Simulation summary

1. bare TiN(100), band of the rock of CH3 bonded to Si (the highest in wavenumber of 3 such; 3 modes per cell) at the reacting site after the step SiMe3Cl → SiMe3* + Cl*, 1.2 nm² per periodic cell: rev-vdW-DF2 (remark: such values missed their lab check in r2SCAN+rVV10; the product may have lower forms) intensity-weighted ⟨ν̃_harm⟩ 823 cm⁻¹
2. non-crystalline In–Ga–Zn oxide with [In]:[Ga]:[Zn] = 1:1:4, Zn atom (bonded to 4 O; 2.28 Å from the defect) at an O vacancy with one H 3.6 Å away (charge -1; as H on metal; the missing O was bonded to 2 In and 2 Zn; the metals nearest to the vacant site are In at 1.8 Å, In at 2.1 Å, Zn at 2.3 Å, Zn at 2.4 Å and In at 3.5 Å): LAK on r2SCAN geometries (remark: such values missed their lab check; a learned potential made the glass; it may ionize in a larger cell; metals trap two of the electrons, and in HSE06 such forms are almost never as stable as charge +1) QCC C_Q for Zn-67 22.6 MHz